Relaxed structures from a DFT study of an O vacancy near the interface of Al2O3 on In-terminated InP(001)

They can include metastable forms and reference structures, such as a clean host or a free molecule. Learned potentials proposed many of the starting structures, and made any amorphous part.

A periodic cell (Al58H2In56O97P48), relaxed in r2SCAN:
261
Lattice="11.8136 0 0 0 11.8136 0 0.3338 0.4991 31.6408" pbc="T T T"
In 9.032 2.995 0.047
In 6.513 5.779 0.01
O 7.958 10.907 0.129
In 2.87 3.383 0.198
In 11.507 6.481 0.171
In 3.319 8.944 0.325
In 0.638 0.269 0.435
In 6.095 0.053 0.473
In 8.962 9.29 0.937
P 4.59 4.825 1.537
P 10.335 4.673 1.584
P 1.534 7.594 1.631
P 7.461 1.824 1.678
P 7.383 7.528 1.774
P 4.504 10.571 1.908
P 10.687 10.84 1.895
P 1.739 1.895 1.962
In 5.955 3.332 3.123
In 3.062 6.189 3.117
In 8.992 0.394 3.213
In 0.047 3.327 3.185
In 8.932 6.105 3.217
In 0.231 9.137 3.212
In 5.981 9.063 3.31
In 3.11 0.295 3.379
P 10.464 7.642 4.626
P 7.541 10.612 4.649
P 4.624 1.813 4.726
P 10.43 1.849 4.73
P 1.605 4.73 4.662
P 7.444 4.689 4.72
P 4.462 7.624 4.739
P 1.613 10.603 4.783
In 0.122 6.2 6.148
In 8.996 9.118 6.131
In 0.08 0.297 6.166
In 6.07 0.27 6.168
In 3.054 3.238 6.161
In 8.932 3.255 6.222
In 5.985 6.177 6.192
In 3.064 9.13 6.252
P 1.577 1.76 7.649
P 7.487 7.674 7.635
P 10.43 10.607 7.645
P 7.494 1.744 7.699
P 4.515 4.697 7.674
P 10.447 4.733 7.655
P 1.563 7.653 7.692
P 4.562 10.631 7.67
In 3.046 0.277 9.133
In 5.99 3.223 9.149
In 11.903 3.226 9.131
In 3.04 6.165 9.149
In 8.958 6.2 9.126
In 6.013 9.13 9.142
In 11.886 9.134 9.143
In 8.967 0.251 9.155
P 10.443 1.736 10.629
P 4.508 1.754 10.629
P 1.541 4.714 10.628
P 7.481 4.718 10.608
P 4.536 7.629 10.618
P 10.426 7.649 10.641
P 1.544 10.62 10.614
P 7.481 10.594 10.636
In 2.995 9.084 12.04
In 6.011 0.286 12.09
In 11.886 0.251 12.145
In 3.011 3.231 12.084
In 8.959 3.238 12.073
In 6.015 6.169 12.126
In 11.883 6.164 12.142
In 8.934 9.101 12.116
P 4.489 10.561 13.462
P 1.524 1.799 13.588
P 7.486 1.79 13.558
P 4.505 4.679 13.574
P 10.416 4.665 13.628
P 7.514 7.605 13.642
P 1.539 7.664 13.613
P 10.372 10.576 13.615
In 3.047 0.252 14.9
In 3.014 6.135 15.039
In 5.997 9.181 14.966
In 8.925 0.31 15.066
In 5.956 3.19 15.064
In 11.782 9.044 15.116
In 11.847 3.199 15.172
In 8.963 6.088 15.171
P 4.642 1.484 16.445
P 4.609 7.601 16.447
P 1.427 10.748 16.375
P 7.287 10.776 16.469
P 7.436 4.58 16.641
P 1.571 4.71 16.584
P 10.41 1.653 16.667
P 10.499 7.462 16.741
In 2.964 9.12 17.476
In 3.025 2.926 17.646
In 8.812 9.12 17.552
In 6.309 6.426 17.966
In 0.317 0.408 18.196
In 8.829 2.978 18.176
O 1.477 7.952 18.38
In 6.012 0.342 18.457
In 0.474 6.156 18.458
O 7.28 8.106 18.6
O 1.489 2.016 18.782
O 7.752 1.387 19.144
O 4.394 3.304 19.161
H 9.582 4.052 19.307
O 2.619 10.153 19.334
O 8.574 10.233 19.377
O 3.313 5.979 19.68
O 4.272 0.662 19.764
Al 1.262 8.993 19.768
O 5.574 10.224 19.816
O 0.659 4.577 19.908
Al 7.087 9.284 19.921
Al 4.537 4.812 20.001
O 6.01 5.819 19.972
O 11.354 9.317 19.99
O 11.499 11.763 20.122
Al 1.071 2.897 20.238
Al 10.049 10.641 20.34
Al 3.924 10.83 20.345
O 11.678 6.927 20.635
Al 4.327 2.216 20.743
Al 7.904 1.395 20.954
O 11.355 2.444 20.997
O 6.193 2.156 21.115
O 2.212 8.321 21.123
O 2.535 2.906 21.242
Al 3.021 6.797 21.154
O 9.469 0.428 21.349
Al 0.389 5.474 21.394
O 7.092 8.216 21.383
Al 6.132 6.698 21.55
Al 10.895 8.311 21.5
O 4.69 4 21.59
O 9.506 9.533 21.633
O 8.468 3.04 21.686
Al 11.304 0.78 21.819
O 3.12 10.63 22.027
Al 10.192 3.236 22.112
Al 6.628 3.646 22.116
O 2.048 5.632 22.144
O 7.233 11.925 22.132
O 4.47 6.894 22.161
O 4.221 1.161 22.343
O 10.861 4.863 22.39
O 6.856 5.406 22.545
O 1.175 0.88 22.561
Al 3 4.051 22.6
O 9.781 7.355 22.641
Al 8.39 8.545 22.682
O 0.266 9.034 22.668
Al 2.086 9.236 22.663
Al 5.893 1.044 22.819
Al 8.867 11.486 23.02
Al 2.803 12.138 22.997
O 10.764 11.443 23.248
O 10.888 2.277 23.432
O 6.432 2.651 23.569
Al 10.169 5.974 23.637
O 1.524 3.712 23.766
O 2.782 8.061 23.827
Al 0.955 2.031 23.946
O 4.059 4.717 23.892
O 8.411 9.951 23.869
Al 3.714 6.524 23.975
O 7.496 7.654 24.005
Al 11.669 10.165 23.989
O 8.729 1.097 24.155
Al 7.19 5.949 24.235
O 1.667 10.256 24.295
O 8.864 5.128 24.443
O 6.074 0.411 24.598
O 2.731 1.204 24.553
O 11.61 6.324 24.629
Al 7.235 1.728 24.815
Al 1.085 5.068 24.896
O 5.189 6.767 24.912
Al 10.194 1.626 25.095
Al 2.256 8.889 25.312
Al 8.016 8.897 25.286
O 10.801 9.451 25.345
O 11.982 1.467 25.405
Al 4.945 4.625 25.432
O 6.703 4.753 25.444
O 2.511 5.93 25.413
O 6.203 9.52 25.565
O 9.27 7.524 25.815
Al 8.422 4.103 25.941
Al 11.193 7.702 25.91
O 10.114 3.283 26.031
Al 3.669 1.381 26.064
O 4.537 2.989 26.149
Al 5.278 8.116 26.068
Al 6.036 11.212 26.07
O 7.73 2.473 26.272
O 3.593 8.626 26.428
O 9.625 0.442 26.484
O 0.969 4.235 26.473
O 1.068 8.329 26.491
O 4.526 11.782 26.748
Al 10.065 10.482 26.767
Al 0.732 0.888 26.92
O 8.394 9.709 26.872
O 11.986 11.074 26.929
O 4.404 5.334 27.083
Al 2.54 5.035 27.173
O 10.963 6.461 27.236
O 2.35 1.377 27.292
Al 11.37 3.502 27.266
Al 9.196 6.61 27.313
O 6.403 7.488 27.316
O 8.527 5.01 27.49
O 6.91 12.019 27.452
Al 8.369 1.282 27.639
Al 2.543 8.005 27.84
Al 4.759 3.611 27.927
O 11.557 1.891 28.02
O 1.825 6.362 28.133
O 10.649 9.367 28.247
Al 7.472 8.876 28.297
Al 0.383 10.076 28.31
O 3.003 3.73 28.396
Al 5.444 6.356 28.381
O 4.847 2 28.606
Al 11.98 6.061 28.592
Al 5.33 12.037 28.581
O 6.041 4.642 28.736
O 4.025 7.518 28.737
O 8.7 7.485 28.703
O 5.875 9.736 28.713
O 8.357 2.631 28.83
O 1.945 9.461 28.839
Al 3.044 1.88 28.925
O 11.624 4.336 28.861
Al 7.765 4.235 28.957
O 9.36 12.123 29.101
O 3.576 11.897 29.338
Al 10.935 1.006 29.425
O 0.422 11.486 29.521
Al 9.907 8.442 29.637
Al 5.004 8.612 29.745
O 8.388 9.605 29.717
O 11.369 7.105 29.794
Al 2.209 10.986 29.829
O 6.092 7.177 29.97
Al 8.086 11.288 30.023
O 6.454 12.038 30.048
O 1.746 2.031 30.172
Al 0.625 3.417 30.194
O 8.123 4.852 30.618
O 11.026 2.296 30.742
H 4.327 2.971 30.864
O 1.359 4.671 31.164
O 10.401 8.614 31.347
O 2.122 10.919 31.546

A periodic cell (Al58H2In56O97P48), relaxed in r2SCAN:
261
Lattice="11.8136 0 0 0 11.8136 0 0.3338 0.4991 31.6408" pbc="T T T"
In 6.47 5.725 0.04
In 0.571 0.087 0.099
In 9.003 3.068 0.135
O 7.929 10.875 0.126
In 2.785 3.32 0.22
In 11.534 6.346 0.178
In 6.097 0.055 0.47
In 3.273 8.844 0.519
In 8.949 9.254 0.937
P 4.547 4.747 1.554
P 7.453 1.8 1.708
P 10.323 4.658 1.674
P 1.504 7.484 1.705
P 1.59 1.707 1.812
P 7.351 7.493 1.777
P 4.529 10.539 1.92
P 10.692 10.791 1.861
In 9.007 0.326 3.199
In 0.044 3.203 3.162
In 5.927 3.279 3.152
In 3.072 6.102 3.177
In 8.895 6.095 3.25
In 0.18 9.109 3.226
In 3.026 0.259 3.317
In 5.982 9.012 3.34
P 4.565 1.742 4.7
P 10.41 1.789 4.742
P 1.579 4.632 4.657
P 7.418 4.65 4.735
P 10.446 7.602 4.652
P 7.534 10.574 4.657
P 4.45 7.584 4.763
P 1.596 10.557 4.781
In 0.108 6.131 6.141
In 8.983 9.086 6.149
In 0.069 0.25 6.173
In 6.037 0.227 6.154
In 3.04 3.177 6.172
In 8.916 3.211 6.222
In 5.973 6.136 6.215
In 3.042 9.094 6.261
P 7.476 7.638 7.648
P 1.56 1.712 7.662
P 7.466 1.701 7.688
P 4.495 4.651 7.678
P 10.43 4.686 7.66
P 1.543 7.602 7.684
P 4.546 10.592 7.675
P 10.419 10.571 7.658
In 3.038 0.239 9.143
In 11.891 3.189 9.137
In 3.027 6.129 9.149
In 8.951 6.164 9.131
In 6.001 9.098 9.149
In 11.878 9.092 9.144
In 8.95 0.222 9.152
In 5.981 3.186 9.151
P 4.499 1.722 10.633
P 10.427 1.704 10.631
P 1.53 4.684 10.63
P 7.47 4.685 10.608
P 4.523 7.596 10.619
P 10.418 7.616 10.644
P 1.533 10.582 10.616
P 7.471 10.566 10.639
In 2.991 9.057 12.043
In 11.88 0.223 12.143
In 6.007 0.263 12.094
In 3.007 3.207 12.084
In 8.954 3.214 12.076
In 6.009 6.144 12.126
In 11.879 6.139 12.145
In 8.93 9.077 12.115
P 4.484 10.539 13.462
P 1.517 1.777 13.583
P 7.48 1.77 13.56
P 10.412 4.644 13.629
P 4.5 4.658 13.574
P 1.535 7.642 13.617
P 7.509 7.585 13.64
P 10.367 10.553 13.614
In 3.047 0.238 14.897
In 3.015 6.118 15.04
In 6 9.167 14.964
In 8.927 0.295 15.063
In 5.955 3.176 15.065
In 11.782 9.029 15.118
In 11.851 3.186 15.17
In 8.962 6.073 15.169
P 4.641 1.472 16.444
P 4.612 7.588 16.443
P 1.426 10.739 16.371
P 7.288 10.766 16.467
P 7.434 4.572 16.64
P 1.569 4.702 16.586
P 10.412 1.643 16.66
P 10.496 7.451 16.742
In 2.97 9.114 17.465
In 3.032 2.925 17.646
In 8.818 9.118 17.553
In 6.321 6.43 17.962
In 0.326 0.414 18.188
In 8.84 2.979 18.169
O 1.476 7.953 18.372
In 6.026 0.344 18.456
In 0.47 6.158 18.456
O 7.287 8.109 18.608
O 1.492 2.023 18.783
O 7.763 1.392 19.14
O 4.408 3.312 19.152
H 9.604 4.053 19.292
O 2.636 10.151 19.32
O 8.589 10.238 19.373
O 3.326 5.986 19.671
O 4.281 0.673 19.754
Al 1.27 9 19.756
O 5.59 10.236 19.813
O 0.664 4.59 19.91
Al 7.103 9.294 19.925
Al 4.55 4.819 19.993
O 6.025 5.824 19.967
O 11.37 9.331 20.001
O 11.514 11.774 20.114
Al 1.081 2.909 20.238
Al 10.061 10.654 20.338
Al 3.936 10.84 20.332
O 11.682 6.94 20.642
Al 4.337 2.225 20.737
Al 7.922 1.407 20.951
O 11.368 2.457 21.007
O 6.207 2.164 21.111
Al 3.029 6.805 21.145
O 2.213 8.327 21.112
O 2.551 2.921 21.232
O 9.487 0.444 21.34
Al 0.395 5.487 21.397
O 7.105 8.231 21.392
Al 6.145 6.711 21.54
Al 10.908 8.329 21.512
O 4.709 4.008 21.581
O 9.515 9.551 21.635
O 8.485 3.051 21.688
Al 11.328 0.789 21.808
O 3.132 10.643 22.006
Al 10.209 3.244 22.131
Al 6.64 3.664 22.109
O 2.059 5.643 22.14
O 4.483 6.91 22.144
O 7.252 11.935 22.126
O 4.229 1.167 22.337
O 10.87 4.876 22.397
O 6.871 5.428 22.544
O 1.19 0.893 22.558
Al 3.012 4.061 22.597
O 9.793 7.375 22.647
Al 2.099 9.253 22.642
Al 8.404 8.563 22.697
O 0.28 9.047 22.693
Al 5.906 1.059 22.799
Al 8.893 11.499 23.013
Al 2.811 12.141 22.998
O 10.786 11.457 23.229
O 10.915 2.293 23.454
O 6.443 2.667 23.557
Al 10.187 5.998 23.643
O 1.543 3.715 23.764
O 2.82 8.095 23.803
O 4.085 4.744 23.867
O 8.459 9.972 23.882
Al 0.971 2.029 23.964
Al 3.736 6.549 23.958
O 7.518 7.688 24.034
Al 11.701 10.207 24.001
O 8.751 1.108 24.147
Al 7.203 5.98 24.234
O 1.713 10.314 24.268
O 8.876 5.162 24.445
O 2.735 1.24 24.544
O 6.088 0.425 24.571
O 11.64 6.343 24.613
Al 7.253 1.739 24.791
Al 1.104 5.081 24.879
O 5.206 6.798 24.904
Al 10.213 1.623 25.102
Al 2.321 8.949 25.276
Al 8.081 8.944 25.313
O 12.001 1.406 25.417
Al 4.955 4.66 25.415
O 6.713 4.776 25.435
O 2.541 5.928 25.397
O 10.9 9.545 25.424
O 6.261 9.556 25.597
O 9.343 7.578 25.787
Al 8.436 4.12 25.923
Al 11.271 7.747 25.894
O 10.129 3.299 26.001
Al 6.016 11.249 26.045
Al 3.645 1.433 26.061
O 4.526 3.034 26.136
Al 5.321 8.146 26.065
O 7.736 2.49 26.249
O 1.156 8.294 26.4
O 3.645 8.704 26.405
O 9.65 0.453 26.486
O 0.971 4.256 26.46
O 4.518 11.841 26.727
O 8.477 9.715 26.925
Al 10.165 10.509 26.888
Al 0.708 0.949 26.997
O 4.422 5.377 27.072
Al 2.547 5.069 27.154
O 11.011 6.52 27.221
O 11.992 11.154 27.24
O 2.343 1.434 27.31
Al 11.351 3.561 27.258
Al 9.247 6.646 27.279
O 6.438 7.499 27.319
O 6.892 12.059 27.416
O 8.574 5.045 27.459
Al 8.367 1.291 27.604
Al 2.515 8.052 27.769
Al 4.768 3.672 27.904
O 11.496 1.962 28.05
O 1.848 6.4 28.118
Al 7.538 8.867 28.309
O 3.018 3.788 28.383
Al 5.453 6.368 28.356
O 10.725 9.401 28.408
Al 5.383 12.176 28.545
O 4.858 2.083 28.601
Al 12.01 6.107 28.578
O 6.086 4.666 28.693
O 8.744 7.473 28.698
O 4.026 7.572 28.682
O 8.452 2.677 28.77
O 11.627 4.4 28.836
O 1.926 9.51 28.836
O 5.957 9.71 28.76
Al 0.319 10.334 28.764
Al 3.036 1.944 28.929
Al 7.813 4.266 28.932
O 9.211 12.134 29.043
O 3.691 11.952 29.317
Al 10.677 1.19 29.447
Al 9.939 8.398 29.693
Al 5.036 8.588 29.721
O 11.398 7.09 29.821
O 8.411 9.562 29.776
Al 2.918 10.558 29.864
O 11.802 11.668 29.915
O 6.033 7.131 30.006
Al 8.039 11.242 30.021
O 6.449 12.073 30.038
O 1.716 2.117 30.137
Al 0.561 3.475 30.19
O 8.107 4.855 30.623
O 10.902 2.469 30.73
H 4.272 3.007 30.83
O 1.296 4.725 31.187
O 10.383 8.498 31.423
O 2.18 10.784 31.398

A periodic cell (Al58H2In56O97P48, charge +2), relaxed in r2SCAN:
261
Lattice="11.8136 0 0 0 11.8136 0 0.3338 0.4991 31.6408" pbc="T T T"
In 8.998 3.075 0.073
In 11.361 6.559 0.213
O 1.584 10.954 0.209
O 7.845 11.096 0.231
In 5.871 0.403 0.326
In 2.923 3.137 0.352
In 8.703 9.296 0.793
In 11.804 0.387 0.935
In 2.686 9.409 0.966
P 4.526 4.766 1.522
P 10.324 4.695 1.608
P 7.416 1.888 1.699
P 7.267 7.488 1.734
P 1.353 7.529 1.758
P 4.565 10.68 1.886
P 1.564 1.886 2.097
P 10.341 10.645 2.145
In 5.913 3.357 3.173
In 3.048 6.133 3.153
In 8.837 6.106 3.213
In 8.764 0.407 3.34
In 11.781 3.398 3.328
In 5.921 9.033 3.315
In 3.025 0.298 3.432
In 0.047 9.079 3.437
P 4.553 1.821 4.736
P 7.381 4.711 4.748
P 1.547 4.783 4.731
P 4.389 7.626 4.734
P 10.312 7.57 4.736
P 7.374 10.595 4.727
P 10.32 1.851 4.753
P 1.54 10.591 4.816
In 5.939 0.273 6.249
In 11.808 0.312 6.199
In 2.99 3.24 6.205
In 5.917 6.189 6.23
In 8.876 9.129 6.207
In 8.85 3.259 6.273
In 11.854 6.192 6.258
In 2.988 9.112 6.295
P 7.412 1.74 7.717
P 1.508 1.757 7.659
P 4.455 4.7 7.686
P 10.369 4.71 7.704
P 1.497 7.657 7.733
P 7.399 7.667 7.68
P 4.463 10.612 7.711
P 10.36 10.609 7.654
In 2.964 0.276 9.172
In 8.901 0.254 9.178
In 5.927 3.227 9.182
In 11.843 3.211 9.173
In 2.983 6.158 9.183
In 8.889 6.197 9.169
In 5.936 9.13 9.192
In 11.817 9.146 9.179
P 4.449 1.748 10.633
P 10.386 1.72 10.641
P 1.489 4.704 10.636
P 7.422 4.71 10.625
P 4.476 7.616 10.639
P 10.372 7.645 10.648
P 1.478 10.617 10.635
P 7.428 10.591 10.642
In 5.963 0.288 12.097
In 2.964 3.228 12.098
In 8.913 3.233 12.086
In 5.966 6.165 12.15
In 2.94 9.08 12.056
In 8.885 9.1 12.127
In 11.831 0.247 12.172
In 11.837 6.161 12.151
P 4.45 10.554 13.449
P 1.482 1.794 13.585
P 7.445 1.782 13.552
P 4.466 4.666 13.574
P 10.381 4.656 13.619
P 7.48 7.597 13.638
P 1.5 7.65 13.611
P 10.327 10.565 13.618
In 3.019 0.252 14.886
In 2.983 6.127 15.037
In 5.965 9.178 14.951
In 8.891 0.311 15.06
In 5.923 3.182 15.061
In 11.746 9.031 15.109
In 11.819 3.201 15.168
In 8.935 6.077 15.164
P 1.408 10.729 16.338
P 4.624 1.465 16.426
P 4.598 7.585 16.419
P 7.263 10.764 16.45
P 10.386 1.651 16.646
P 7.417 4.565 16.624
P 1.552 4.696 16.574
P 10.477 7.446 16.724
In 2.959 9.111 17.43
In 8.794 9.108 17.517
In 3.023 2.919 17.627
In 6.304 6.42 17.935
In 0.313 0.404 18.133
In 8.818 2.98 18.16
O 1.482 7.934 18.34
In 6.024 0.329 18.427
In 0.455 6.151 18.429
O 7.278 8.09 18.581
O 1.485 1.997 18.753
O 7.75 1.383 19.131
O 4.42 3.284 19.127
H 9.573 4.041 19.3
O 2.635 10.14 19.288
O 8.575 10.224 19.342
O 3.334 5.954 19.633
O 4.294 0.651 19.738
Al 1.281 8.982 19.723
O 5.591 10.212 19.796
O 0.657 4.558 19.875
O 6.038 5.796 19.943
Al 7.097 9.27 19.897
Al 4.563 4.795 19.959
O 11.377 9.307 19.951
O 11.497 11.748 20.059
Al 1.077 2.883 20.204
Al 10.057 10.616 20.288
Al 3.942 10.813 20.297
O 11.688 6.913 20.593
Al 4.345 2.206 20.705
Al 7.92 1.394 20.936
O 11.374 2.426 21.003
O 6.213 2.156 21.116
Al 3.036 6.776 21.102
O 2.232 8.302 21.076
O 2.551 2.892 21.194
O 9.486 0.426 21.321
Al 0.4 5.462 21.353
O 7.11 8.21 21.371
Al 6.149 6.69 21.506
Al 10.919 8.301 21.457
O 4.707 3.993 21.555
O 9.532 9.516 21.586
Al 11.336 0.734 21.727
O 8.484 3.037 21.687
O 3.137 10.617 21.973
Al 10.21 3.228 22.104
Al 6.655 3.659 22.093
O 2.061 5.616 22.105
O 4.484 6.867 22.111
O 7.265 11.957 22.158
O 4.236 1.164 22.315
O 10.877 4.859 22.361
O 1.185 0.878 22.516
Al 3.015 4.038 22.539
O 6.875 5.422 22.534
O 9.816 7.358 22.619
O 0.296 9.021 22.627
Al 2.12 9.215 22.615
Al 8.425 8.552 22.651
Al 5.906 1.076 22.795
Al 2.815 12.118 22.933
Al 8.908 11.524 23.006
O 10.805 11.456 23.2
O 10.896 2.346 23.478
O 6.438 2.688 23.572
Al 10.187 5.969 23.599
O 1.564 3.69 23.73
O 4.087 4.695 23.84
O 2.837 8.054 23.783
O 8.48 9.98 23.833
Al 0.94 2.029 23.891
Al 3.761 6.51 23.924
Al 11.715 10.169 23.93
O 7.58 7.692 24.018
O 8.762 1.095 24.2
Al 7.179 6.003 24.22
O 1.708 10.248 24.243
O 2.768 1.127 24.507
O 8.881 5.179 24.456
O 6.075 0.45 24.609
O 11.613 6.299 24.62
Al 7.26 1.762 24.811
Al 1.106 5.055 24.841
O 5.274 6.814 24.794
Al 10.233 1.677 25.107
Al 5.01 4.454 25.3
Al 2.303 8.884 25.262
Al 8.143 8.958 25.26
O 10.902 9.497 25.343
O 12.025 1.467 25.387
O 6.727 4.772 25.429
O 2.541 5.905 25.358
O 6.339 9.52 25.614
O 9.32 7.604 25.848
Al 8.46 4.167 25.94
Al 11.259 7.695 25.881
Al 3.754 1.26 25.954
O 4.649 2.852 26.048
Al 5.298 8.136 25.951
O 10.142 3.325 26.08
Al 6.133 11.225 26.055
O 7.771 2.522 26.268
O 1.001 4.211 26.429
O 1.129 8.231 26.381
O 3.64 8.645 26.39
O 9.766 0.516 26.537
O 8.579 9.869 26.821
Al 10.297 10.552 26.769
O 4.605 11.716 26.772
Al 0.813 0.904 26.883
O 4.441 5.213 26.932
O 0.319 11.083 27.034
Al 2.557 5.014 27.083
O 2.45 1.356 27.195
Al 11.425 3.517 27.272
O 10.979 6.493 27.267
Al 9.227 6.702 27.34
O 6.148 7.514 27.403
O 6.998 12.062 27.42
O 8.506 5.121 27.497
Al 8.445 1.338 27.615
Al 4.844 3.529 27.771
Al 2.486 7.967 27.801
O 11.689 1.918 28.051
O 1.824 6.286 28.09
O 3.095 3.702 28.302
Al 5.335 6.133 28.273
Al 7.814 9.272 28.306
O 10.772 9.474 28.329
Al 0.555 10.147 28.498
Al 5.379 12.027 28.538
O 4.941 1.983 28.55
Al 12 6.058 28.611
O 6.105 9.872 28.645
Al 3.166 1.914 28.741
O 6.051 4.537 28.671
O 3.971 7.387 28.673
O 8.726 7.711 28.662
O 8.461 2.701 28.815
Al 7.793 4.271 28.935
O 11.688 4.319 28.895
Al 5.37 8.37 28.944
O 1.925 9.229 28.89
O 9.376 12.23 29.141
Al 10.966 1.04 29.417
O 3.603 11.933 29.392
Al 10.036 8.508 29.649
O 0.419 11.57 29.642
O 11.308 7.059 29.831
O 8.537 9.805 29.85
O 6.059 7.046 29.886
O 1.922 1.954 30.047
O 6.465 12.122 30.007
Al 8.121 11.49 30.131
Al 0.743 3.337 30.155
Al 2.089 11.945 30.208
O 8.087 4.883 30.612
O 11.168 2.225 30.824
O 1.558 4.475 31.159
O 10.421 8.7 31.382
H 4.573 2.359 31.522
In 6.738 6.26 31.621
